DFT results

At the r2SCAN+D4 level, MgSbSe$_{3}$ (R-3) shows a volume of 27 A^3/atom.